Simulation summary

amorphous In-Ga oxide (In:Ga = 1:1), O atom (bonded to 2 In and 1 Ga at 1.89 to 2.13 Å), defect-free, quenched sample 8 | HSE06 on r2SCAN geometries (remark: such values missed their lab check; a learned potential made the glass) | nuclear quadrupole coupling constant C_Q of ¹⁷O: 3.32 MHz
gas-phase insertion pathway from WCl5 + SiHCl to W(SiHCl2)Cl4 | collision theory for hard spheres 5 Å across (remark: not checked against measurements; no saddle was found, and the real rate may be far lower; may be far slower at low pressure) | log10 of the upper-bound bimolecular rate constant in cm³/(molecule·s) at 100 °C (high-pressure limit): -9.5 | log10 of the upper-bound bimolecular rate constant in cm³/(molecule·s) at 200 °C (high-pressure limit): -9.5 | log10 of the upper-bound bimolecular rate constant in cm³/(molecule·s) at 300 °C (high-pressure limit): -9.4 | log10 of the upper-bound bimolecular rate constant in cm³/(molecule·s) at 400 °C (high-pressure limit): -9.4
C in Fd-3m, Mg on C's site next to interstitial C, charge -1, spin 1/2, about Cs symmetry | r2SCAN on HSE06 geometries | net unpaired spin on all carbon atoms combined: 1.00 electrons | net unpaired spin on all magnesium atoms combined: 0.00 electrons
monoclinic HfO2 in P21/c, vacancy of O next to a vacancy of O, on the O site with 3 Hf neighbours at a mean 2.08 Å and the O site with 3 Hf neighbours at a mean 2.08 Å, net spin 1 μB at charge +3 and 0 μB at charge +2 | DD-r2SCAN + one-dimensional multiphonon theory with HSE06 coupling (remark: the pair isn't bound at some charges; from an extrapolated curve; other routes probably dominate; such values missed their lab check badly, and real capture can be far faster) | direct multiphonon electron capture cross-section at 300 K, charge state +3: 1.4e-21 cm²
N_Si + H near the Si4O5N2/Si(001) interface, 2.1 Å on the silicon side of interface no. 1 | r2SCAN (remark: one site in one model; includes a wider rearrangement of the stack; the passivant doesn't stay bonded at the defect; not checked against measurements) | hydrogen binding energy at ε_F = ε_VBM(Si), taking interstitial H at a depth of 5.5 Å in Si as the reference (positive when binding is favourable): 1.40 eV | energy released on capture of an interstitial H atom from 5.5 Å inside the Si with the Fermi level midway between the VBM and CBM of Si: 2.16 eV | binding energy E_B in the n-type limit (E_F at the Si CBM, reference: H interstitial 5.5 Å into the Si, positive means bound): 2.54 eV
pristine GaAs(110), C atom (bonded to 3 H and N; one of 8 alike) of intact adsorbed Hf(NMe2)4, adsorbed at a surface density of 0.74 × 10¹⁴ per cm² | HSE06 ΔSCF on r2SCAN+rVV10 geometries (remark: its lab check passed, but had no case like this) | E_B(C 1s) (adsorbate-free surface E_vac = 0, calibrated to one experimental line): 290.76 eV
alpha-Al2O3 in R-3c, rhombohedral, O_i–La_Al, ground-state structure at each charge state q | HSE06 (remark: not checked against measurements) | ΔE_f (q = 0) at a hydrostatic volume change ΔV/V_0 = -1.5%: 650 meV | ΔE_f (q = 0) at a hydrostatic volume change ΔV/V_0 = +1.5%: -633 meV | formation enthalpy change of the defect in charge state 0 with -2% equibiaxial strain in the (001) plane: 1808 meV | formation enthalpy change of the defect in charge state 0 with +2% equibiaxial strain in the (001) plane: -1684 meV | formation enthalpy change of the defect in charge state 0 with uniaxial loading along [100] to -1% strain, preferred orientation: 257 meV | formation enthalpy change of the defect in charge state 0 with uniaxial loading along [100] to +1% strain, preferred orientation: -355 meV
a-InGaZnO (In:Ga:Zn = 1:3:6), Ga atom (bonded to 4 O at 1.82 to 1.89 Å) (the higher in coupling of 2 such), defect-free, melt-quenched sample 7 | r2SCAN (remark: such values missed their lab check; a learned potential made the glass) | ⁷¹Ga C_Q: 17.0 MHz | quadrupole asymmetry parameter η: 0.43
γ-InSe (R3m) with 3.12 at.% of the Se sublattice occupied by As (5.3×10^20 cm^-3), bulk, neutral dopants in a periodic supercell, site with 3 In neighbors below the layer midplane (along z), pristine r2SCAN+rVV10 lattice constants, 3m site symmetry, SOC neglected | TASK on r2SCAN+rVV10 geometries (remark: not checked against measurements; another form is close in energy, and other methods may prefer it; the mass is rough, as the band is strongly mixed) | doped-to-undoped band velocity ratio at the Fermi surface, corrected for supercell band folding: 0.98
Cl-terminated Si(100)-(2×1), one Cl per dimer atom, etch step (*O)2(*SiCl)SiCl + Cl(g) → (*O)(*SiCl)SiCl2 + *O• (Cl• breaking the Si-O back bond, from the Si side; O inserted in two of its back bonds), 1.18 nm² supercell | r2SCAN+rVV10 (remark: its electronic state is in doubt; other bonds change too; the saddle covers only a later part of the step) | zero-point energy (ZPE) contribution to the barrier height, relative to the path's starting point: -0.02 eV
the third intermediate in the aqueous cleavage of the Si-N bond of Si(NH2)2(OH)-NHSiH3 (a cluster model of silicon nitride) by H3PO4, 1 further explicit water, etchant at 1 mol/L, associative path; at this point: adduct | B3LYP-D4/C-PCM | Si-N bond distance (bond to the leaving group): 1.951 Å
W2C in P-31m, trigonal, K_W center | r2SCAN (remark: not checked against measurements) | defect formation energy of dissolved K, chemical potentials fixed by bulk K and bulk W: 5.27 eV
Ni6 cluster on Pt(111), adsorbed without reacting with the surface | r2SCAN+rVV10 (remark: this method missed its lab check) | total energy difference, heaped or upright configuration minus flat-lying configuration: 1.12 eV
beta-Si3N4 in P63/m, hexagonal, P_Si–Mg_Si, charge +1, spin 1, about C1 symmetry, nucleus: Si with 4 N at 1.72 to 1.74 Å, 3.54 Å from the atom with the most spin | HSE06 (remark: the isotropic part lacks core polarization) | ²⁹Si isotropic hf coupling (A_xx + A_yy + A_zz)/3: 15.7 MHz | ²⁹Si dipolar hyperfine coupling T (A∥ = a_iso + 2T): 0.15 MHz
4H-SiC in P63mc, hexagonal, Tc_Si center, 4H polytype, charge +1, spin 1, on the quasi-cubic site of Si, about C3v symmetry, nucleus: C with 4 Si at 1.89 to 1.92 Å, 3.08 Å from the atom with the most spin | r2SCAN on HSE06 geometries | Voronoi spin population of the atom: -0.005 electrons
low quartz (SiO2), Ir_Si center, charge -1, spin 1, about C2 symmetry, nucleus: Si with 4 O at 1.60 to 1.62 Å, 3.03 Å from the atom with the most spin, mean of 2 alike | r2SCAN on HSE06 geometries | Voronoi spin population of the atom: 0.002 electrons
La/H co-substituted polar orthorhombic ZrO2, La at 3.12% of the cation sublattice and H at 1.56% of the anion sublattice, zero pressure, one Zr31LaO63H SQS | r2SCAN+rVV10 (remark: not checked against measurements) | Hill-averaged bulk modulus: 205 GPa | Hill average of the shear modulus, μ_H: 105 GPa
the reaction Cu(hfac)(cod)* → Cu(CF3C(O)CC(CF3)O)(cod)* + H* on Al-terminated θ-CuAl2(001) precovered with 13.7 H per nm², 1.83 nm² cell, cod: 1,5-cyclooctadiene, hfac: hexafluoroacetylacetonate | optB88-vdW//rev-vdW-DF2 (remark: the same calculation in rev-vdW-DF2 missed its lab check on clean surfaces' barriers; the surface itself rearranges; the layer rearranges into a higher form than its reference, and a lower one may exist; may include a further rebuilding of the surface; the clean surface was searched harder than the layer; it binds differently on the clean surface) | coverage-induced shift of the transition-state energy from its clean-surface value, both relative to the gas phase: 0.88 eV
hydroxylated (111)-oriented slab of bixbyite In2O3 with 3.4 bridged OH groups per nm², Mo atom (in F5Mo; bonded to 5 F, and to O of the surface) of reacted MoF6 (split into F5MoO (with O from the slab, on In) and F (on In)), adsorbed at a surface density of 0.56 × 10¹⁴ per cm² | r2SCAN on r2SCAN+rVV10 geometries (remark: other products may be lower; less sure, as electrons probably drifted into a level that the hole pulls down) | net Bader charge of the core-ionized molybdenum atom, core-hole charge included: 2.67 e | core-hole-induced increase in the adsorbate's Bader electron count (overestimates CT): 1.04
WSSe (S-W-Se upward) sliding atop WSSe (Se-W-S upward) from AbA BcB to AbA CaC stacking, anion sites in capitals, lowest plane first, at a biaxial strain of +2% | rev-vdW-DF2 (remark: not checked against measurements; sensitive to the choice of valence shells) | interlayer binding energy per unit area: 22.13 meV Å⁻² | energy barrier for interlayer sliding: 17.96 meV per unit cell | interlayer slip barrier per unit interface area: 1.906 meV Å⁻² | maximum interfacial shear stress between the sliding layers: 507 MPa
polar orthorhombic (Pca21) Hf0.5Zr0.5O2 with Ge on 3.12% of the cation sites and Ce on 3.12% of the cation sites, stress-free, one quasi-random Hf15Zr15GeCeO64 cell | r2SCAN (remark: not checked against measurements) | tr(ε_∞)/3: 4.92
Hf on Si's site near the interface of monoclinic HfO2(001) on amorphous SiO2, interface 2, depth 1.6 Å into a-SiO2, 4 oxygen neighbors | TASK (remark: one site in one model; includes a wider rearrangement of the stack; not converged with the cell's size; the same calculation in HSE06 missed its lab check) | effective correlation energy U (negative for negative-U behavior), charge state -1: -0.14 eV
SiH2Cl2(ads) → SiHCl2(ads) + H(ads) on Si-terminated CoSi2(111), iPr-amd-precovered at 1.3 nm⁻², 1.49 nm² cell, iPr-amd: N,N'-diisopropylacetamidinate | optB88-vdW//rev-vdW-DF2 (remark: the same calculation in rev-vdW-DF2 missed its lab check on clean surfaces' barriers; the clean surface's cell may differ in width; the clean surface's value is doubtful; it binds differently on the clean surface) | coverage-induced shift of the transition-state energy from its clean-surface value, both relative to the gas phase: 0.44 eV
silicon vacancy close to the Si(001)/Si2N2O interface, 0.9 Å into the Si from interface 2, at a site bonded to 1 N + 1 O + 2 Si, Fermi level at the VBM of Si, against Si | r2SCAN (remark: one site in one model; the carrier is trapped on other atoms nearby; not checked against measurements) | defect formation energy in charge state -1: 3.08 eV
TaN in P-6m2, cleavage through a sheet of Mn on Ta sites in the (10-10) plane, WC-type structure, 2.95 Mn per nm² or 1 per 4 primitive cells of the plane, neutral cell, cut between atomic planes 1.70 Å apart, with N outermost on one side and Ta on the other | r2SCAN (remark: r2SCAN probably overstates the clean faces' magnetism) | max. atomic magnetic moment (rigid opening displacement δ = 2.2 Å): 3.73 μ_B | maximum local magnetic moment at large rigid separation: 3.76 μ_B
interstitial H in amorphous In-Mg oxide (In:Mg = 5:1), mean over sites | HSE06 (relaxed in HSE06) (remark: a learned potential made the glass; not checked against measurements; the RPA puts such levels lower in energy; some of its traps are shallow in r2SCAN, and may ionise in a larger cell) | transition level ε(+1/-1) measured down from the CBM: -1.00 eV | energy separation E_C − E_T for the +1/-1 transition, each charge state having made any downhill hop: -1.00 eV
amorphous Ga-Zn-O with Ga:Zn = 1:5, O atom (neighbours Ga at 1.87 Å (which has 4 O), Zn at 1.91 Å (4 O), Zn at 2.02 Å (5 O); 2.56 Å from the defect) at an O vacancy with one H 2.5 Å away (charge -1; as H on metal; the missing O was bonded to 1 Ga and 3 Zn; the metals nearest to the vacant site are Ga at 1.6 Å, Zn at 1.6 Å, Zn at 1.7 Å, Zn at 2.5 Å and Ga at 3.2 Å) | r2SCAN ΔSCF (remark: not checked against measurements; a learned potential made the glass; metals trap two of the electrons, and in HSE06 such forms are almost never as stable as charge +1; without the cell's charged background, about 0.2 eV higher per unit of positive charge) | O 1s core-level shift (CLS) from the mean O binding energy in the pristine film: -1.16 eV
first TS of Si-O cleavage (SiO2 cluster model Si(OSiH3)F2-OSiH3, etching species F⁻, aqueous), 6 further explicit waters, etchant at 1 mol/L, associative path; at this point: Si-F forms | B3LYP-D4/C-PCM | Si-O bond distance (bond to the leaving group): 1.610 Å | imaginary frequency (absolute value): 143 cm^-1 | Si-F distance (forming bond): 2.352 Å | angle between the incoming and leaving groups at the reaction center: 81 degrees
Si(OH)3–CH3 + F⁻(aq) (Si–C cleavage, low-k OSG cluster model), 6 additional explicit water molecules, 1 M etchant, associative mechanism | r2SCAN-D4/SMD//B3LYP-D4 (remark: this method missed its lab check; the change with temperature is unreliable) | log10 of the Eyring rate constant per bond (s⁻¹) at 80 °C and 1 M etchant: -9.4
bond cleavage in SiH2Cl2* giving SiHCl2* + H* on Si-terminated C54-TiSi2(111) after preadsorption of 5.9 I atoms nm⁻², supercell area of 1.36 nm² | harmonic transition-state theory on rev-vdW-DF2 (remark: this method missed its lab check on clean surfaces' barriers; the surface itself rearranges; an adsorbed state may be short-lived; the layer has a lower arrangement that the search missed; counts from the reactant's rearranged layer; the top may be too high, as its layer is in a higher form than the reactant's) | log10(k_rev/s⁻¹) at 300 °C, per site at unit coverages: 3.9
Ti5Si3 in P63/mcm, Br migration by the interstitial mechanism, at the highest saddle for diffusion along [001], Br next to 3 Ti | r2SCAN (remark: rough, from a coarse k-mesh) | Ω_rel: 22.3 Å3
intermediate (local minimum) of Si-O bond breaking in SiH(GeH3)2-OH (SiGe cluster model) by HF and H3O⁺ in water, 3 further explicit waters, etchant at 1 mol/L, its parts already together, associative path; at this point: adduct | ωB97M-V/SMD//B3LYP-D4 | Si-O Wiberg bond order (bond to the leaving group): 0.17 | IAO-derived charge of the silicon center: 0.76 e | net atomic charge of the leaving O from IAO population analysis: -0.75 e | Wiberg index of the Si–F bond just formed: 0.50